Computed values

We ran PET-OMAD-S (machine-learned potential) on ScTi₇Mo₂Al₆ (C2, #5) and found that its compression modulus is 119 GPa.
When RbTlIn₂I₄ (P2/m, #10) is calculated with PBEsol0+SOC, the compression modulus is 16 GPa.
When Mg₄CdGeS₄Te₂ (Cm, #8) is calculated with PET-MAD-S 1.6 (machine-learned potential), the compression modulus is 56 GPa.
We ran PBEsol on TaTi₃Mo₂Pt₂ (I4mm, #107) and found that its compression modulus is 214 GPa.